compound & space group & method & result \\
\hline
LaFe9Ga4C & I4/mcm & r2SCAN & shear modulus μ 65 GPa; Young modulus 167 GPa \\
Mn5VO8 & C2/m & r²SCAN+U & E_f -2.15 eV per atom \\